DFT results

Calculations on Au2CaGeS2Se2 (C2) with DFT (r2SCAN) yield a lattice parameter a of 10.95 Å, a length of lattice vector b of 7.104 Å, a c of 6.437 Å, a mass density of 5.894 g/cm³, a mean NN distance of 2.385 Å and a lattice angle β of the conventional cell of 124.9 degrees. With r²SCAN+D3(BJ), we obtain for tetradymite-type Sb2SeTe2 (R-3m) a lattice parameter a of 4.196 Å, a c of 30.39 Å, a mass density of 6.211 g/cm³, a mean NN distance of 2.982 Å, a minimum first-shell distance around Sb of 2.976 Å and a largest Sb–ligand distance in the first coordination shell of 3.007 Å. Experimentally, it has a = 4.188, c = 29.937 Å (tetradymite type). With hybrid DFT (HSE06), we obtain for Ag2LiS4Sb (I-4) ([110] axis strained uniaxially by +1%) a lattice parameter a of 5.825 Å, a c of 11.15 Å, a mass density of 4.151 g/cm³, a mean NN distance of 2.421 Å, a minimum first-shell distance around Sb of 2.354 Å and a largest Sb–ligand distance in the first coordination shell of 2.354 Å. With DFT (r2SCAN), we obtain for β-Ga2O3 (C2/m) a lattice parameter a of 12.28 Å, a length of lattice vector b of 3.048 Å, a c of 5.828 Å, a mass density of 5.876 g/cm³, a mean NN distance of 1.868 Å and a lattice angle β of the conventional cell of 103.8 degrees. Experimentally, it has a = 4.982, c = 13.433 Å (298 K, on the paper's own axes) and a density of 5.95 g/cm³ (β). With DFT (r2SCAN), we obtain for CdF6Sn (Fm-3m) (under 16 GPa) a lattice parameter a of 7.967 Å, a mass density of 4.533 g/cm³, a mean NN distance of 1.929 Å and an average of the 6 shortest interatomic distances from the Sn site of 1.908 Å. Calculations on AuInZr (F-43m) (-0.75% biaxial strain parallel to (111)) with DFT (r2SCAN) yield a lattice parameter a of 6.450 Å, a mass density of 9.978 g/cm³, a mean NN distance of 2.788 Å, a minimum first-shell distance around In of 2.788 Å, a largest In–ligand distance in the first coordination shell of 2.807 Å and a strain perpendicular to the (111) plane of 0.557 %. Calculations on AgAl2LiS4 (I-42m) with DFT (r2SCAN) yield a lattice parameter a of 5.257 Å, a c of 11.78 Å, a mass density of 3.029 g/cm³, a mean NN distance of 2.325 Å and a mean interatomic distance between aluminum and its 4 nearest neighbouring atoms of 2.274 Å. With DFT (r2SCAN), we obtain for rock-salt HfN a lattice parameter a of 4.525 Å, a mass density of 13.80 g/cm³, a mean NN distance of 2.263 Å, a minimum first-shell distance around Hf of 2.263 Å and a largest Hf–ligand distance in the first coordination shell of 2.263 Å. Measurements on it find a = 4.52 Å (fcc) and a density of 14 g/cm³. Calculations on AuBa2Pt (Amm2) (under 3 GPa) with DFT (r2SCAN) yield a lattice parameter a of 4.678 Å, a c of 11.66 Å, a mass density of 9.366 g/cm³, a mean NN distance of 3.114 Å, a minimum first-shell distance around Pt of 2.962 Å and a change in cell volume of -6.288 %. With DFT-PBEsol, we obtain for Li2O (P42/mnm) (+2% biaxial strain parallel to (001)) a lattice parameter a of 4.374 Å, a c of 3.042 Å, a mass density of 1.705 g/cm³, a mean NN distance of 1.917 Å, a minimum first-shell distance around O of 1.917 Å and a largest O–ligand distance in the first coordination shell of 1.926 Å. Experiment gives unstrained Li2O (Fm-3m) a density of 2.013 g/cm³ (given as specific gravity). Calculations on BaGa2InZn (Imm2) with DFT (r2SCAN) yield a lattice parameter a of 4.569 Å, a length of lattice vector b of 4.589 Å, a c of 11.35 Å, a mass density of 6.377 g/cm³ and a mean NN distance of 2.824 Å. Calculations on Hg2MnS2Se2Zn (P1) with DFT (r2SCAN) yield a lattice parameter a of 4.109 Å, a length of lattice vector b of 7.139 Å, a c of 7.859 Å, a mass density of 6.239 g/cm³, a mean NN distance of 2.464 Å and a minimum first-shell distance around Zn of 2.369 Å. With DFT (r2SCAN), we obtain for ordered Hg0.5Zn0.5Te (P-4m2) a lattice parameter a of 4.471 Å, a c of 6.378 Å, a mass density of 6.789 g/cm³, a mean NN distance of 2.708 Å, a minimum first-shell distance around Hg of 2.829 Å and a largest Hg–ligand distance in the first coordination shell of 2.829 Å. With DFT (r2SCAN), we obtain for H6IrLa (R-3m) (+2.4% biaxial strain parallel to (11-20)) a lattice parameter a of 4.744 Å, a c of 12.21 Å, a mass density of 7.191 g/cm³, a mean NN distance of 1.770 Å, a minimum first-shell distance around H of 1.657 Å and a largest H–ligand distance in the first coordination shell of 1.657 Å. With DFT (r2SCAN), we obtain for TiTaNi2Al4 (Pmm2) a lattice parameter a of 2.890 Å, a length of lattice vector b of 4.366 Å, a c of 9.073 Å, a mass density of 6.588 g/cm³, a mean NN distance of 2.547 Å and a minimum first-shell distance around Ni of 2.431 Å. Calculations on BeCd4Se2Te3 (Cm) with hybrid DFT (HSE06) yield a lattice parameter a of 22.73 Å, a length of lattice vector b of 4.365 Å, a c of 6.238 Å, a mass density of 5.573 g/cm³, a mean NN distance of 2.572 Å and a lattice angle β of the conventional cell of 105.8 degrees.